In2SeS, sheet, two layers, parallel, Se over a hollow
functional: LDA
remark: doubtful
VBM depth below vacuum: 6.22 eV

BiSbSTe2, sheet
functional: r2SCAN+D4
remark: doubtful
VBM depth below vacuum: 5.29 eV